Computed values

According to ωB97X-D3(BJ), MoCl4 + SiH2I2 → MoCl3I + SiH2ClI (gas-phase ligand exchange) has a Mo-Cl distance (reacting bond in the first reactant) of 2.22 Å, a Mo-Cl Mayer bond order (reacting bond in the first reactant) of 1.12, a Hirshfeld charge on the Mo in the first reactant of 0.61 e, a Si-I distance (reacting bond in the second reactant) of 2.41 Å, a Si-I Mayer bond order (reacting bond in the second reactant) of 1.18 and a Hirshfeld charge on the Si in the second reactant of 0.24 e. According to HSE06 on r2SCAN geometries, an In atom (bonded to 5 O; 3.48 Å from the defect) at an O vacancy holding one H (charge -1; as H on metal; the missing O was bonded to 2 In, 1 Ga and 1 Zn; nearest metals Ga at 2.1 Å, In at 2.1 Å, Zn at 2.4 Å, In at 2.5 Å and In at 3.6 Å) in In-Ga-Zn oxide (amorphous, 3:2:1 metal atomic ratio) (remark: such values missed their lab check, which had only other elements; a learned potential made the glass; metals trap two of the electrons, and in HSE06 such forms are almost never as stable as charge +1; includes a lasting rearrangement of the glass) has a quadrupole coupling C_Q of ¹¹⁵In of -232 MHz. At the PBE0-D3(BJ) on r2SCAN+rVV10 geometries level, one HF molecule in fluorinated silicate glass (SiOF) containing 7 at.% F (Si36F8O68 cell) (diffusion bottleneck in a single cell, its center 2.65 Å from the closest atom of the guest-free glass, closest contact d(H–O) = 2.19 Å) (remark: not checked against measurements; the glass is a bond-switching model; the gas only turns or shifts at the saddle) shows a barrier to permeation (highest point of the easiest path through the glass, relative to the free gas) of -0.10 eV and a barrier to diffusion (highest point of the easiest path through the glass, relative to the lowest site) of 0.26 eV. At the optB88-vdW//r2SCAN+rVV10 level, the reaction Ru(EtCp)2 → Ru(EtCp)* + EtCp* (Ru(EtCp)2 = bis(ethylcyclopentadienyl)ruthenium) at a full inhibitor layer of aniline (bound by aniline → C6H6N* + ½ H2; 5.4 per nm²), less one molecule per cell, on clean copper (111) surface (1.48 nm² periodic slab model) (remark: not checked against measurements; a surface atom is drawn up, over an unknown barrier; the top may be a constrained point on the way into the layer) shows a transition-state energy (relative to the separated reactants) of 4.55 eV and a shift of the transition-state energy by the inhibitor (inhibited less uninhibited surface, each at its best site) of 4.78 eV. According to r²SCAN, O-deficient orthorhombic Pca2_1 Hf0.5Zr0.5O2 with uncompensated vacancies on 4.69% of the O sites (zero external stress, one Hf16Zr16O61 SQS supercell, one domain, index 1 for the long axis and 3 for the polar axis, pointing along P relative to fluorite) (remark: not checked against measurements) has an elastic constant C11 of 366 GPa, an elastic constant C22 of 378 GPa, an elastic constant C33 of 343 GPa, an elastic constant C23 of 120 GPa, an elastic constant C13 of 107 GPa and an elastic constant C12 of 146 GPa. At the DD-PBE0 level, the N dopant at the O site of amorphous In-Ga-O with cation ratio In:Ga = 1:2 (O site originally coordinated by Ga (1.84 Å) and two In (2.11 and 2.19 Å)) (remark: a learned potential made the glass; not checked against measurements, and a related check on crystals missed; one site in one model; includes a lasting rearrangement of the glass) shows a transition level below conduction band (+1/-1) of 1.34 eV and a transition level above valence band (+1/-1) of 2.74 eV. According to r²SCAN, an extra Sn atom in amorphous Ta2N (relaxed from the largest voids, mean over sites) (remark: a learned potential made the glass) has a Bader charge of Sn (at the easiest hop's saddle) of -0.58 e, a Bader volume of Sn (at the easiest hop's saddle) of 21.4 Å³, a magnetic moment of Sn (at the easiest hop's saddle) of 0.0 μB and a distance from Sn to its nearest atom (at the easiest hop's saddle) of 2.51 Å. According to LAK on r2SCAN geometries, an O atom (bonded to 2 In and 2 Zn; 2.86 Å from the defect) at an O vacancy (charge 0; the missing O was bonded to 2 In and 1 Zn; nearest metals Zn at 1.6 Å, In at 1.9 Å, In at 2.3 Å, Zn at 2.7 Å and Zn at 3.1 Å) in amorphous InZnO_x (In/Zn = 1/3) (remark: such values missed their lab check; a learned potential made the glass; it may ionize in a larger cell) has a quadrupole coupling C_Q of ¹⁷O of 1.16 MHz. According to LDA, wurtzite-structure Al0.75Sc0.25N containing 2.08 at.% magnesium and 2.08 at.% hafnium relative to total cations (zero pressure, one Al34Sc12HfMgN48 SQS, single-domain state) (remark: the same calculation in r2SCAN+rVV10 missed its lab check) has a piezoelectric constant d33 of 20.7 pm/V, a piezoelectric constant d31 of -7.6 pm/V, a piezoelectric constant d15 of -3.0 pm/V and a piezoelectric constant d33,f of a clamped film (along c) of 11.35 pm/V. At the LAK on r2SCAN geometries level, an O atom (bonded to 1 In and 2 Ga; 2.64 Å from the defect) at an O vacancy holding one H (charge -1; as H on metal; the missing O was bonded to 2 In and 2 Ga; nearest metals Ga at 2.1 Å, In at 2.4 Å, Ga at 2.4 Å, In at 2.8 Å and In at 3.2 Å) in a-InGaZnO4 (cooling rate 270 K/ps) (remark: such values missed their lab check; a learned potential made the glass; it may ionize in a larger cell; metals trap two of the electrons, and in HSE06 such forms are almost never as stable as charge +1; includes a lasting rearrangement of the glass) shows a quadrupole coupling C_Q of ¹⁷O of 4.74 MHz. According to r2SCAN + harmonic transition-state theory, a Si dangling bond (backed by three Si) near the interface of HfO2/SiO2 on Si(001) (0.6 Å into the Si from interface 4, the lower (001) face of Si against SiO2, total charge 0, reaction: Si-H + H2O → Si-OH + H2) (remark: one path at one site in one model; an end point may not be fully relaxed; the products have a lower arrangement; only H's modes are counted; no tunnelling; not checked against measurements) has a kinetic isotope effect on the reverse rate, hydrogen over deuterium (at 125 °C) of 1.9 and a kinetic isotope effect on the reverse rate, hydrogen over deuterium (at 400 °C) of 1.9. At the optB88-vdW//rev-vdW-DF2 level, the reaction SiHF3* → SiHF2* + F* on Mo(111) (remark: not checked against measurements) shows a reaction energy (each species adsorbed separately) of -1.63 eV.